Simulation summary

Within r²SCAN, the recoil ejection of Si2Br5 from the surface of initially bare Si(100), with buckled dimers (p(2×2)), then modified (added Br: 13.5 per nm²) (kick along the outward normal to the group Si2Br5 as a whole, which has 1 Si-Si bond to the surface and whose Si lies 3.48 Å below the highest atom, 1.18 nm² cell at 0 K) (remark: Bader's method divides the host's own bonds unreliably) is found to have a Bader effective charge of the struck silicon atom before momentum transfer of 1.26 e and a mean Bader charge on the bonded Si neighbors before the kick of 0.62 e.